When SrPbZrTiO6 (space group Pmm2) (+1.5% uniaxial strain along [001]) is calculated with DFT (PBE), the hole conductivity effective mass (directional harmonic mean) is 0.581 mₑ, the strain-induced change in total energy is 0.347 meV/atom and the uniaxial stress (+ tensile, − compressive) is 0.683 GPa.

In experiments on SiC (alpha, wurtzite, P63mc), the hole mass is 1 m_e (300 K). We ran GFN1-xTB (tight binding) on 24R-SiC and found that its hole conductivity effective mass (directional harmonic mean) is 0.923 mₑ.

When Zn₂SnGeO₆ (space group C2/m) is calculated with DFT (PBEsol) (remark: doubtful), the hole conductivity effective mass (directional harmonic mean) is 1.436 mₑ.

When CdSnO₂ (space group P4mm) is calculated with vdW-DF2 (remark: doubtful), the hole conductivity effective mass (directional harmonic mean) is 1.266 mₑ.

We ran DFT (LDA) on ScAl₂InO₆ (space group R3) and found that its hole conductivity effective mass (directional harmonic mean) is 1.943 mₑ.

In the lab, unstrained CdS (wurtzite, P63mc) shows a hole mass of 0.8 m_e. We ran DFT (PBE) on hexagonal CdS (+6.75% shear deformation between [0001] and [1-100]) and found that its hole conductivity effective mass (directional harmonic mean) is 0.340 mₑ, its strain-induced change in total energy is 5.558 meV/atom and its shear stress component is 1.005 GPa.

When GeSiO₄ (space group P2₁) ((001) in-plane biaxial strain of +3%, no out-of-plane cell relaxation) is calculated with DFT (LDA) (remark: doubtful), the hole conductivity effective mass (directional harmonic mean) is 2.671 mₑ and the strain-induced change in total energy is 2.337 meV/atom.

When Pb₃Si₃N₈ (space group R-3m) is calculated with LAK (remark: doubtful: the gap is so narrow that the bands may be inverted), the hole conductivity effective mass (directional harmonic mean) is 0.618 mₑ.